Relaxed structures from a DFT study of N2H4 adsorbed on Mo(110) precovered with 5.3 I per nm²

They can include metastable forms and reference structures, such as a clean host or a free molecule. Learned potentials proposed many of the starting structures, and made any amorphous part.

A slab (H4I6Mo64N2), relaxed in rev-vdW-DF2 with the first 32 atoms held:
76
Lattice="10.9074 0 0 -3.6358 10.2836 0 0 0 22.5" pbc="T T F"
Mo 0 0 6
Mo 2.727 0 6
Mo 5.454 0 6
Mo 8.181 0 6
Mo -0.909 2.571 6
Mo 1.818 2.571 6
Mo 4.545 2.571 6
Mo 7.272 2.571 6
Mo -1.818 5.142 6
Mo 0.909 5.142 6
Mo 3.636 5.142 6
Mo 6.363 5.142 6
Mo -2.727 7.713 6
Mo 0 7.713 6
Mo 2.727 7.713 6
Mo 5.454 7.713 6
Mo 0.909 1.285 8.226
Mo 3.636 1.285 8.226
Mo 6.363 1.285 8.226
Mo 9.089 1.285 8.226
Mo 0 3.856 8.226
Mo 2.727 3.856 8.226
Mo 5.454 3.856 8.226
Mo 8.181 3.856 8.226
Mo -0.909 6.427 8.226
Mo 1.818 6.427 8.226
Mo 4.545 6.427 8.226
Mo 7.272 6.427 8.226
Mo -1.818 8.998 8.226
Mo 0.909 8.998 8.226
Mo 3.636 8.998 8.226
Mo 6.363 8.998 8.226
Mo 0.011 0.01 10.446
Mo 4.562 2.57 10.44
Mo 3.633 5.12 10.431
Mo 6.362 5.155 10.431
Mo -0.006 7.715 10.45
Mo 1.813 2.572 10.453
Mo 7.264 2.572 10.485
Mo 9.996 2.571 10.461
Mo 0.912 5.141 10.452
Mo 9.08 5.142 10.475
Mo 2.73 7.725 10.477
Mo 5.449 7.719 10.464
Mo 8.176 7.711 10.493
Mo -0.904 10.277 10.46
Mo 1.829 10.271 10.471
Mo 4.538 10.28 10.456
Mo 4.584 6.374 12.546
Mo 3.602 1.249 12.583
Mo 0.878 1.292 12.595
Mo 6.385 1.276 12.642
Mo 2.771 3.806 12.575
Mo 8.133 3.938 12.581
Mo -0.839 6.412 12.571
Mo 1.788 6.408 12.621
Mo 0.913 8.988 12.625
Mo 6.309 9.063 12.571
Mo 9.121 1.285 12.651
Mo 0.014 3.842 12.688
Mo 5.415 3.876 12.665
Mo 7.295 6.448 12.746
Mo -1.804 8.993 12.706
Mo 3.602 9.001 12.766
N 5.934 1.898 14.818
N 5.614 3.331 14.845
I 5.416 7.701 14.878
I 2.157 0.686 15.006
I 9.244 2.916 15.008
I 1.823 4.777 15.004
I -1.849 7.04 15.036
H 5.129 1.37 15.19
I 1.926 8.863 15.235
H 6.403 3.828 15.283
H 6.738 1.718 15.442
H 4.758 3.494 15.397

A slab (H4I6Mo64N2), relaxed in rev-vdW-DF2 with the first 32 atoms held:
76
Lattice="10.9074 0 0 -3.6358 10.2836 0 0 0 22.5" pbc="T T F"
Mo 0 0 6
Mo 2.727 0 6
Mo 5.454 0 6
Mo 8.181 0 6
Mo -0.909 2.571 6
Mo 1.818 2.571 6
Mo 4.545 2.571 6
Mo 7.272 2.571 6
Mo -1.818 5.142 6
Mo 0.909 5.142 6
Mo 3.636 5.142 6
Mo 6.363 5.142 6
Mo -2.727 7.713 6
Mo 0 7.713 6
Mo 2.727 7.713 6
Mo 5.454 7.713 6
Mo 0.909 1.285 8.226
Mo 3.636 1.285 8.226
Mo 6.363 1.285 8.226
Mo 9.089 1.285 8.226
Mo 0 3.856 8.226
Mo 2.727 3.856 8.226
Mo 5.454 3.856 8.226
Mo 8.181 3.856 8.226
Mo -0.909 6.427 8.226
Mo 1.818 6.427 8.226
Mo 4.545 6.427 8.226
Mo 7.272 6.427 8.226
Mo -1.818 8.998 8.226
Mo 0.909 8.998 8.226
Mo 3.636 8.998 8.226
Mo 6.363 8.998 8.226
Mo -0.909 2.584 10.436
Mo 6.362 5.127 10.438
Mo 0.001 7.721 10.442
Mo 1.825 10.277 10.432
Mo 1.818 2.567 10.456
Mo 4.542 2.566 10.475
Mo 7.272 2.57 10.479
Mo -1.813 5.144 10.477
Mo 0.912 5.146 10.472
Mo 3.634 5.146 10.456
Mo 2.705 7.719 10.462
Mo 5.461 7.724 10.461
Mo 8.175 7.711 10.461
Mo -0.886 10.282 10.458
Mo 4.548 10.282 10.471
Mo 7.26 10.273 10.454
Mo -1.819 8.95 12.539
Mo 3.713 1.234 12.591
Mo 0.89 1.32 12.613
Mo 9.142 1.266 12.582
Mo 0.021 3.814 12.595
Mo 5.427 3.9 12.598
Mo 4.565 6.389 12.616
Mo 7.219 6.44 12.585
Mo 1.746 6.471 12.593
Mo 3.6 9.053 12.575
Mo 6.355 1.331 12.675
Mo 2.727 3.854 12.701
Mo 8.179 3.853 12.699
Mo -0.908 6.378 12.671
Mo 0.907 8.986 12.748
Mo 6.367 8.991 12.73
I 7.913 7.891 14.937
I 4.896 10.102 14.937
I 2.369 1.909 14.969
I 6.403 3.049 15.036
I -0.915 4.669 15.043
I 3.083 5.83 14.977
N 0.593 8.895 15.007
H -0.349 9.258 15.204
H 0.546 7.898 15.259
H 5.246 0.198 15.648
H 2.382 9.074 15.863
N 1.468 9.525 16

A slab (H4I6Mo64N2), relaxed in rev-vdW-DF2 with the first 32 atoms held:
76
Lattice="10.9074 0 0 -3.6358 10.2836 0 0 0 22.5" pbc="T T F"
Mo 0 0 6
Mo 2.727 0 6
Mo 5.454 0 6
Mo 8.181 0 6
Mo -0.909 2.571 6
Mo 1.818 2.571 6
Mo 4.545 2.571 6
Mo 7.272 2.571 6
Mo -1.818 5.142 6
Mo 0.909 5.142 6
Mo 3.636 5.142 6
Mo 6.363 5.142 6
Mo -2.727 7.713 6
Mo 0 7.713 6
Mo 2.727 7.713 6
Mo 5.454 7.713 6
Mo 0.909 1.285 8.226
Mo 3.636 1.285 8.226
Mo 6.363 1.285 8.226
Mo 9.089 1.285 8.226
Mo 0 3.856 8.226
Mo 2.727 3.856 8.226
Mo 5.454 3.856 8.226
Mo 8.181 3.856 8.226
Mo -0.909 6.427 8.226
Mo 1.818 6.427 8.226
Mo 4.545 6.427 8.226
Mo 7.272 6.427 8.226
Mo -1.818 8.998 8.226
Mo 0.909 8.998 8.226
Mo 3.636 8.998 8.226
Mo 6.363 8.998 8.226
Mo 1.815 2.559 10.429
Mo 2.717 7.714 10.408
Mo 2.71 0.003 10.481
Mo 5.457 0.002 10.458
Mo 8.174 0.005 10.453
Mo -0.893 2.567 10.452
Mo 4.537 2.576 10.482
Mo 7.256 2.566 10.454
Mo 0.91 5.141 10.48
Mo 3.632 5.148 10.47
Mo 6.366 5.144 10.457
Mo 9.086 5.136 10.456
Mo -2.708 7.716 10.464
Mo 0.01 7.708 10.477
Mo 5.456 7.72 10.465
Mo 7.269 10.28 10.455
Mo 6.385 1.286 12.618
Mo 9.069 1.254 12.59
Mo 3.605 1.36 12.609
Mo 0.042 3.805 12.579
Mo 8.194 3.848 12.597
Mo 2.736 3.881 12.65
Mo 7.253 6.424 12.619
Mo 4.508 6.483 12.568
Mo 0.98 8.93 12.612
Mo -1.897 9.03 12.623
Mo 3.595 9.012 12.622
Mo 6.406 8.97 12.618
Mo 0.933 1.304 12.738
Mo 5.49 3.877 12.693
Mo -0.944 6.412 12.7
Mo 1.826 6.416 12.675
N 2.511 4.426 14.839
N 2.09 5.83 14.863
I 4.965 9.889 14.919
I 5.112 1.923 15.017
I -1.314 4.486 14.977
I 5.79 5.87 15.014
I -0.499 8.316 14.961
H 1.809 3.825 15.312
H 2.821 6.389 15.324
H 3.399 4.331 15.356
H 1.218 5.913 15.409
I 1.056 1.314 15.495

A slab (H4I6Mo64N2), relaxed in rev-vdW-DF2 with the first 32 atoms held:
76
Lattice="10.9074 0 0 -3.6358 10.2836 0 0 0 22.5" pbc="T T F"
Mo 0 0 6
Mo 2.727 0 6
Mo 5.454 0 6
Mo 8.181 0 6
Mo -0.909 2.571 6
Mo 1.818 2.571 6
Mo 4.545 2.571 6
Mo 7.272 2.571 6
Mo -1.818 5.142 6
Mo 0.909 5.142 6
Mo 3.636 5.142 6
Mo 6.363 5.142 6
Mo -2.727 7.713 6
Mo 0 7.713 6
Mo 2.727 7.713 6
Mo 5.454 7.713 6
Mo 0.909 1.285 8.226
Mo 3.636 1.285 8.226
Mo 6.363 1.285 8.226
Mo 9.089 1.285 8.226
Mo 0 3.856 8.226
Mo 2.727 3.856 8.226
Mo 5.454 3.856 8.226
Mo 8.181 3.856 8.226
Mo -0.909 6.427 8.226
Mo 1.818 6.427 8.226
Mo 4.545 6.427 8.226
Mo 7.272 6.427 8.226
Mo -1.818 8.998 8.226
Mo 0.909 8.998 8.226
Mo 3.636 8.998 8.226
Mo 6.363 8.998 8.226
Mo 1.832 2.573 10.419
Mo 7.256 2.569 10.443
Mo 6.373 5.156 10.44
Mo 2.731 7.715 10.43
Mo 5.449 7.706 10.439
Mo -0.918 10.275 10.441
Mo 5.464 0.01 10.49
Mo 8.174 0.01 10.47
Mo 4.542 2.577 10.476
Mo 9.997 2.568 10.475
Mo 0.915 5.128 10.482
Mo 3.621 5.136 10.475
Mo 9.084 5.146 10.469
Mo -2.715 7.711 10.455
Mo 0.008 7.714 10.478
Mo -3.633 10.274 10.454
Mo 0.942 1.272 12.626
Mo 3.554 1.33 12.573
Mo 9.024 1.329 12.592
Mo 0.069 3.801 12.587
Mo 5.495 3.842 12.569
Mo 8.161 3.878 12.627
Mo 1.842 6.444 12.62
Mo 7.25 6.428 12.628
Mo 4.556 6.487 12.607
Mo -1.83 8.992 12.607
Mo 0.903 8.959 12.629
Mo 3.655 8.959 12.616
Mo 6.391 9.025 12.607
Mo 6.38 1.251 12.741
Mo -0.948 6.413 12.686
Mo 2.722 3.905 12.766
N 1.965 6.113 14.837
I 10.444 0.447 14.917
I 4.735 2.404 14.927
N 2.446 4.735 14.925
I -1.267 4.457 14.996
I 5.874 6.487 15.135
I -0.658 8.415 15.057
I 3.165 9.691 15.219
H 1.046 6.19 15.3
H 2.625 6.749 15.311
H 3.374 4.753 15.378
H 1.803 4.188 15.514
